DFT (r2SCAN) gives EuPtSn (Pnma) a maximum sphere-projected spin moment of 6.75 Bohr magnetons and an energy change from the most favourable altermagnetic order to the most favourable competing order of -9.8 meV per magnetic atom.
DFT (r2SCAN) gives Co4ZnAl5 (P4/mmm) a maximum sphere-projected spin moment of 0.83 Bohr magnetons.
r2SCAN+rVV10 predicts that BiUS4 (P2/m) has a maximum sphere-projected spin moment of 1.20 Bohr magnetons.
r2SCAN+U gives Y2CuO4 (I4/mmm) a maximum sphere-projected spin moment of 0.57 Bohr magnetons.
DFT (r2SCAN) gives FeRu (P4/mmm) a maximum sphere-projected spin moment of 3.18 Bohr magnetons.
r2SCAN+U gives SrLaFeSnO6 (Pc) a maximum sphere-projected spin moment of 4.01 Bohr magnetons and an energy change from the most favourable altermagnetic order to the most favourable competing order of -1.0 meV per magnetic atom.
r2SCAN+U gives RbMn3AlO8 (Cm) a maximum sphere-projected spin moment of 2.61 Bohr magnetons.
r2SCAN+rVV10 gives BaAuCrTe3 (P2_1/m) a maximum sphere-projected spin moment of 3.23 Bohr magnetons.